First-principles data

| formula | symmetry | system | theory | result | measured |
|---|---|---|---|---|---|
| Ca2SnS4 | I-42d | no spin | r²SCAN+rVV10 | crystal density 2.91 g/cm^3; atomisation energy per atom 4.47 eV per atom | Ca2SnS4 (orthorhombic, Pnma): density 2.9256 g/cm³ (calculated from X-ray cell) |
| Heusler Co2FeSn | Fm-3m | - | DFT-r2SCAN | formation energy -0.05 eV per atom | - |
| NaTlBr4 | P21/c | (011) surface | r²SCAN+rVV10 | ionization energy 7.53 eV | - |
| C1 Cs4 I3 N1 | Cm | - | DFT-HSE06 | calculated band gap Eg 4.88 eV | - |